Simulation summary

When a single Co adatom on one layer of pseudomorphic Cu on Co(0001) is calculated with RPBE (remark: the added element's arrangement is assumed), the nearest Cu neighbor distance at the minimum-energy binding site is 2.41 Å, the perpendicular height over the clean surface's highest atom, in the most favorable site is 1.89 Å, the Bader charge at the preferred adsorption site is 0.20 e, the adatom local spin magnetic moment, magnitude, by Hirshfeld analysis at the energetically most favorable site is 2.10 Bohr magnetons and the E_hcp − E_fcc is 0.006 eV.
When the reaction [C4H9S]* + Hf(MeCp)2Me(OMe) → Me* + [C4H9S]Hf(MeCp)2(OMe) (Hf(MeCp)2Me(OMe) = methoxo(methyl)bis(methylcyclopentadienyl)hafnium) at a full inhibitor layer of butanethiol (bound by BuSH → C4H9S* + ½ H2; 5.7 per nm²) on bare Ru(0001) (1.57 nm² cell, gas at 10 Pa) is calculated with transition-state theory on optB88-vdW//r2SCAN+rVV10 (remark: not checked against measurements; an inhibitor lifts off the surface, over an unknown barrier; from a constrained structure, not a true saddle; with estimated vibrations), the base-10 logarithm of the unimolecular rate constant from the adsorbed state in s⁻¹ at 250 °C is -53.6.
We ran DFT-r2SCAN on an O atom (bonded to 3 In and 1 Ga; 2.95 Å from the defect) at interstitial H (charge -1; as H on metal; nearest metals Ga at 1.6 Å, Ga at 2.5 Å, Ga at 2.5 Å, In at 2.9 Å and Ga at 3.2 Å) in amorphous ternary oxide containing indium and gallium in a mole ratio of 1 to 1 (remark: not checked against measurements; a learned potential made the glass; usually not the lowest form at this charge; without the cell's charged background, about 0.2 eV higher per unit of positive charge; with the core hole its sign may differ) and found that its O 1s binding energy shift in the initial-state approximation, relative to the O mean in the pristine film is 0.29 eV and its initial-state contribution to the O 1s binding energy shift, referenced to the same atom with no defect present is -0.03 eV.
We ran DFT-HSE06 on the Zn(i)-N(O) associate in zincite (zinc monoxide) (charge +2, spin 1/2, about C1 symmetry, nucleus: Zn with 3 O at 1.95 to 1.97 Å and 1 N at 2.09 Å, 2.09 Å from the atom with the most spin) and found that its zinc-67 nuclear quadrupole coupling constant (NQCC) is 17.1 MHz, its η_EFG is 0.59, its atomic spin population (Voronoi partitioning) is 0.039 electrons, its atomic s spin population ρs (PAW sphere) is -0.002 electrons, its net p-electron spin within the atom's projector augmented-wave sphere is 0.014 electrons and its d-orbital spin population in the atom's PAW sphere is 0.027 electrons.
When a short-circuited thin-film capacitor of (001)-oriented P4mm BaTiO3 contacted by the RuO2 planes of two SrRuO3(001) electrodes (17 cation planes thick, ending in BaO, cubic perovskite SrRuO3 strained to fit the film, abrupt single-domain model, with La in place of all the outermost cations at its top interface, polarized away from the top interface, planes counted from the interface that the polarization points away from) is calculated with r2SCAN+rVV10 (remark: not checked against measurements), the DOS at the Fermi level in cation layer 13 is 2.2e-05 per eV per cation, the DOS at the Fermi level in cation layer 14 is 0.0037 per eV per cation, the DOS at the Fermi level in cation layer 15 is 0.00081 per eV per cation, the DOS at the Fermi level in cation layer 16 is 0.056 per eV per cation and the DOS at the Fermi level in cation layer 17 is 0.026 per eV per cation.
When a 5-atom W cluster on bare β-Si3N4(0001) (lowest form found, unreacted with the surface) is calculated with r2SCAN+rVV10 (remark: this method missed its lab check; the surface is metastable, as it has a lower form; the flat form isn't level), the binding energy per atom relative to isolated adatoms (positive = bound) is -0.10 eV, the dissociation energy for loss of one atom as an isolated adatom is -0.19 eV, the per-atom energy with the bulk metal as zero is 1.76 eV and the average energy per atom needed to remove all atoms of the cluster from the surface to vacuum as free atoms is 6.59 eV.
When H interstitial in 4:1:1 (In:Ga:Zn) amorphous In-Ga-Zn oxide (mean across sites) is calculated with DD-PBE0 (remark: a learned potential made the glass; not checked against measurements; only 5 of 28 sites gave a value; in r2SCAN it would probably ionise first at most sites; a larger cell would probably lower r2SCAN's barrier at most sites), the minimum barrier for a single hop converting M–H to hydroxyl, q = -1 is 1.24 eV.
We ran optB88-vdW//rev-vdW-DF2 on Cl atom adsorbed on Rh(111) at a Cl precoverage of 7.0 nm⁻² (simulation cell of 1.01 nm² in the surface plane) (remark: the same calculation in rev-vdW-DF2 missed its lab check on clean surfaces) and found that its E_ads (negative if bound) is -2.53 eV and its ΔE_ads relative to the clean surface (positive = weaker adsorption) is 0.99 eV.
When Si on Ga's site at the coherent twin boundary on (111) in GaP (F-43m) (a rotation twin, charge +1) is calculated with r2SCAN (VASP), the net atomic charge of Si from Bader analysis, site nearest the fault plane is 1.8 e, the d_min(Si–P) at the site closest to the fault plane is 2.286 Å, the distance of the Si atom from its nominal position when occupying the site nearest the fault plane is 0.00 Å, the QTAIM charge of Si at a site remote from the fault is 1.9 e, the shortest nearest-neighbour distance d(Si–P) at a site remote from the fault is 2.284 Å and the Si off-site displacement (far from the fault plane) is 0.01 Å.
We ran ωB97M-V//ωB97X-D3(BJ) on gaseous OMCTS (name: octamethylcyclotetrasiloxane) and found that its energy change on structural relaxation of the cation after vertical ionization is -0.86 eV.
We ran ωB97M-V/SMD//B3LYP-D4 on the aqueous cleavage of the B-O bond of B(OH)2-OSi(OH)3 (a cluster model of borosilicate glass) by water (helped by F⁻) (with 3 extra explicit water molecules and 1 M etchant, via an associative route) (remark: this method missed its lab check) and found that its Gibbs free energy of association of the separated reactants into the reactant complex at 25 °C is 3.9 kJ/mol, its activation free energy from the separated reactants to the first transition state (B–O bond formation) at 25 °C is 25.0 kJ/mol, its free energy of intermediate 1 (adduct) at 25 °C with respect to the separated reactants is 21.7 kJ/mol, its Gibbs free energy of the second transition state (H transfer) relative to the separated reactants at 25 °C is 31.5 kJ/mol, its ΔG of the second intermediate vs. separated reactants (adduct, 25 °C) is 20.7 kJ/mol and its ΔG(TS3, B–O cleavage + H transfer) vs. separated reactants at 25 °C is 41.3 kJ/mol.
When the gas-phase reaction InH2I → InHI + H is calculated with a collision-limit estimate on r2SCAN-D4//PBE0-D3(BJ) (remark: not checked against measurements), the upper-bound log10 k(p→∞) at 200 °C, with k in s⁻¹ is -13.2, the upper-bound log10 k(p→∞) at 300 °C, with k in s⁻¹ is -8.0 and the upper-bound log10 k(p→∞) at 400 °C, with k in s⁻¹ is -4.3.
When the reaction MoO(NH3)* → MoO(NH2)* + H* on β-Mo2N(001) is calculated with non-spin-polarized r2SCAN+rVV10//rev-vdW-DF2 in VASP (remark: the same calculation in rev-vdW-DF2 missed its lab check; these minima needn't be the lowest), the ΔE‡_fwd relative to the local minimum adjoining the TS on the reactant side is 0.308 eV and the reverse barrier from the local minimum just after the transition state is 1.707 eV.
When the reaction Si2H5* → SiH(SiH3)* + H* (decomposition of an adsorbed fragment; the group's H moves to a surface Si atom that is two bonds from its site, and its Si atom bonds to a surface Si atom that is two bonds from its site) at the two atoms of one dimer (Si-Si2H5 and Si-H) on otherwise adsorbate-free Si(001)-(2×1) (2.36 nm² slab cell) is calculated with rev-vdW-DF2//r2SCAN+rVV10 (remark: not checked against measurements; a bare dimer is flat rather than buckled in some state), the reaction energy for forming the product at the most favourable site found is -0.69 eV.
We ran HSE06 on r2SCAN geometries on a Ga atom (neighbours O at 1.82, 1.83, 1.86 and 1.89 Å; nearest metal Ga at 2.90 Å; 4.24 Å from the defect) at an O vacancy holding one H (charge 0; as H on metal; the missing O was bonded to 2 Ga and 1 Zn; nearest metals Ga at 1.7 Å, Ga at 1.8 Å, Zn at 2.4 Å, Ga at 2.9 Å and Ga at 3.1 Å) in amorphous ternary oxide containing gallium and zinc in a mole ratio of 5 to 1 (remark: a learned potential made the glass; this form is never the stable one in HSE06) and found that its s contribution to the local spin moment in the PAW sphere is 0.001 electrons, its α minus β p-electron population in the atom's PAW sphere is 0.002 electrons and its d-projected spin population within the atomic PAW sphere is 0.001 electrons.
We ran PBE0-D4//rev-vdW-DF2 on the sublimation 1/2 Al2(OSiMe3)2H4(s) → AlC3H11OSi(g) (crystal of discrete molecules packed in C2/c, 2 f.u. in the primitive cell) (remark: the same calculation in rev-vdW-DF2 missed its lab check on differences between like compounds) and found that its vibrationless sublimation energy Δ_subE at 0 K is 184.8 kJ/mol and its latent heat of sublimation at 298 K, estimated by subtracting 2RT from the static energy is 179.8 kJ/mol.